First-principles data

Formula, Symmetry, System, Functional, Result, experiment
GaBAsSb, P3m1, -, PBEsol, formation energy 0.21 eV atom⁻¹, -
ScPb2TaO6, Pmm2, "[100] axis strained by -3%, remaining dimensions unchanged", SevenNet-0 (machine-learned potential), "E_strained − E_unstrained 10.42 meV atom⁻¹; σ (uniaxial, tension positive) -8.031 GPa", -
Sb4S3Te3, -, atomically thin sheet, PBE, CBM effective mass 0.15 mₑ, -
LN-type ZnTiO3, -, -, PBEsol, crystallographic density D_x 5.239 g/cm^3; mean NN distance 1.892 Å; a-axis lattice constant 5.079 Å; lattice constant c 13.73 Å; minimum pair distance r_min around Zn sites 2.010 Å, "a = 5.095, c = 13.718 Å (LiNbO3 type); ZnTiO3 (R-3): density = 5.12 g/cm³ (298 K)"